Computed values

pyrrole adsorbed on Si(111), with one H on each top Si atom (adsorbed as the whole molecule, 0.87 per square nanometre) was studied in r2SCAN+rVV10, where its deformation energy of the surface equals 0.01 eV, its deformation energy of the adsorbate equals 0.00 eV, its interaction energy of the deformed adsorbate and surface equals -0.33 eV and its nonlocal dispersion term of the adsorption energy equals -0.21 eV.
Within r2SCAN+rVV10, EtOH adsorbed on fluorinated α-Al2O3(0001), with 5.1 terminal F and 5.1 bridging F per nm² (adsorbed as the whole molecule, 0.73 per square nanometre) (remark: a bond of the surface opens) is found to have a deformation energy of the surface of 1.09 eV, a deformation energy of the adsorbate of 0.10 eV, an interaction energy of the deformed adsorbate and surface of -2.91 eV and a nonlocal dispersion term of the adsorption energy of -0.23 eV.